Q: What does rev-vdW-DF2 give for MeSH adsorbed on bare NiAl(110) (coverage 1.08 per nm², intact)?
A: The shortest S_ads–Ni_surf bond distance is 2.27 Å.